| compound | symmetry | theory | E_f [eV per atom] |
|---|---|---|---|
| MnPt9Sc2 | P4/mmm, no. 123 | r2SCAN | -0.91 |
| BiC2GaZr4 | P-6m2, no. 187 | r2SCAN | -0.79 |
| UCm4O10 | I4/m, no. 87 | r2SCAN | -3.36 |
| Li3Pa2Se6Zr | C2/m, no. 12 | r2SCAN | -1.51 |